First-principles data

- Zn substituting for Cu at the (101)[010] symmetric tilt grain boundary in θ-CuAl2, substituting for Cu on the boundary plane, one solute atom per 0.92 nm²: r2SCAN (remark: not checked against measurements; a lower structure of the clean boundary exists) segregation energy relative to a substitutional site in bulk CuAl2 (negative = favorable segregation) -0.02 eV